Simulation summary

| compound | space group | case | functional | remark | result |
|---|---|---|---|---|---|
| monoclinic Sc2AlN3 | C2/m | - | mBJ | - | calculated band gap 1.46 eV |
| trigonal ordered Ga0.625Al0.375Se | P3m1 | +1% biaxial strain in the (0001) plane | PBE+D3(BJ) | - | average volume per atom 24.8 A^3/atom |
| CrNbS4 | P-6m2 | -1% biaxial strain in the (0001) plane | rVV10 | doubtful | unit cell dimension a 3.205 Å; lattice parameter c 12.17 Å; calculated density 4.190 g/cc; nearest-neighbor distance averaged over all atoms 2.407 Å; d_min(Nb–first shell) 2.468 Å; distance from niobium to the furthest atom in its first coordination sphere 2.468 Å |
| PdTe2 | P-3m1 | -2% biaxial strain in the (0001) plane | GGA-PBE | - | density of states within about 0.2 eV of the Fermi energy 0.513 states/eV per atom; total energy per atom referenced to zero strain 7.064 meV atom⁻¹; average in-plane normal stress (+ tensile, − compressive) -2.243 GPa |
| monoclinic SrAl6ZrO12 | C2 | -1% biaxial strain in the (100) plane | HSE06@PBE | - | calculated minimum direct band gap 5.565 eV |
| orthorhombic Pb2ZrTiO6 | Amm2 | - | LDA | - | unit cell dimension a 3.992 Å; b-axis lattice constant 7.954 Å; lattice parameter c 8.243 Å; calculated density 8.241 g/cc; nearest-neighbor distance averaged over all atoms 2.032 Å; d_min(Pb–any atom) 2.443 Å |
| MnCrS2Br2 | - | ultrathin sheet | GGA-PBEsol | - | nearest-neighbor distance averaged over all atoms 2.405 Å; vertical height h between the lowest and highest atoms 5.551 Å; unit cell dimension a 3.461 Å; b-axis lattice constant 4.757 Å; average distance from the Mn site to its 6 nearest neighbors 2.419 Å |
| wolframite-type ScTaO4 | - | +0.8% biaxial strain in the (100) plane | GGA-PBEsol | - | total energy per atom referenced to zero strain 0.835 meV atom⁻¹; average in-plane normal stress (+ tensile, − compressive) 1.745 GPa |
| orthorhombic Zn7S3Se2Te2 | Imm2 | - | GGA-PBE | - | average volume per atom 23.5 A^3/atom |
| B2 NiAl | Pm-3m | +0.75% biaxial strain in the (111) plane | rSCAN | - | density of states within about 0.2 eV of the Fermi energy 0.400 states/eV per atom; average Fermi velocity 7.264 10⁵ m/s; total energy per atom referenced to zero strain 1.680 meV atom⁻¹; average in-plane normal stress (+ tensile, − compressive) 3.158 GPa |
| monoclinic Sc2GeSiO7 | Cm | +0.8% biaxial strain in the (010) plane | HSE | - | calculated minimum direct band gap 6.521 eV |
| tetragonal ScYAl2O6 | P4/mmm | - | GGA-PBE | - | calculated density 4.732 g/cc; nearest-neighbor distance averaged over all atoms 1.984 Å; unit cell dimension a 3.680 Å; lattice parameter c 7.357 Å; average distance from the Sc site to its 12 nearest neighbors 2.587 Å |